DFT results

compound; symmetry; system; method; remark; result
ordered Mg0.2Zn0.8O; Imm2; uniaxial strain ε = -1.2% along [010]; PET-MAD-S 1.6 (machine-learned potential); -; cell volume per atom 11.8 Å^3/atom
In2GaSe3; C2/m; -; PBEsol+D3; doubtful: it includes the strain energy of another functional's geometry; formation enthalpy -0.50 eV/atom
CdHgBe2S4; P3m1; +0.75% uniaxial strain along [0001]; PBE+rVV10L; -; "E(ε) − E(0) 0.423 meV/atom; axial stress under uniaxial loading (tensile positive) 0.972 GPa"
Ti4MoCN4; Imm2; -; PBE; -; "a-axis length 3.012 Å; cell parameter along the b axis 4.270 Å; c 15.22 Å; ρ 6.030 g/cm^3; mean nearest-neighbor separation 2.125 Å"
Rb2ZrWCl6; P-3m1; -; PBE; -; harmonic average of the effective mass of holes over crystal directions 1.075 m_e
ScZnAlO4; R3m; -; PBEsol; -; "Voigt–Reuss–Hill shear modulus 32.14 GPa; Young's modulus (Voigt–Reuss–Hill average) 90.64 GPa; elastic constant C11 235.4 GPa; elastic constant C12 207.4 GPa; elastic constant C13 90.15 GPa"
Sn5C3Ge2; P3m1; -; optB88-vdW; -; cell volume per atom 21.4 Å^3/atom
Ag3Cu3N2; P-4m2; uniaxial strain ε = -0.75% along [110]; PBE; -; "harmonic average of the effective mass of holes over crystal directions 0.266 m_e; E(ε) − E(0) 0.146 meV/atom; axial stress under uniaxial loading (tensile positive) -0.348 GPa"
L12 Pd3Au; Pm-3m; -1% biaxial strain in the (110) plane; r²SCAN; without LO-TO splitting; highest optical phonon frequency at Γ 204 cm⁻¹
half-Heusler HfNiSi; -; pressurized to 16 GPa; PBE0; -; calculated smallest valence-to-conduction band gap at the same k-point 2.235 eV
trigonal Se; P3221; -3.6% biaxial strain in the (0001) plane, other dimensions held; MACE-MPA-0+D3(BJ) (machine-learned potential); doubtful: it relaxed to a cell whose proportions differ from the given one's by over 8%; frequency of the lowest Γ-point optical mode (negative values denote imaginary frequencies) 92.52 cm⁻¹
MgSnCS; R3m; using the MgSnCSe cell parameters; PBEsol; -; "mean nearest-neighbor separation 2.237 Å; mean bond length between the S site and its 4 nearest neighbours 2.708 Å"
Nb2MoWFe8; P3m1; on the lattice of Hf2MoWFe8; PBEsol; doubtful; "mean nearest-neighbor separation 2.458 Å; mean bond length between the Nb site and its 16 nearest neighbours 2.799 Å"
ordered In0.75Ga0.25Se0.5S0.5; P3m1; pressurized to 6 GPa; PBE+D3(BJ); -; cell volume per atom 23.2 Å^3/atom
ordered Mg0.25Cd0.25Zn0.5O; Amm2; biaxial ε_∥ = -2.4%, (001) plane; PBEsol+D3(BJ); -; electron effective mass m* 0.17 m_e
GaSb3STe5; R3m; -; PBE+D3(BJ); -; cell volume per atom 28.7 Å^3/atom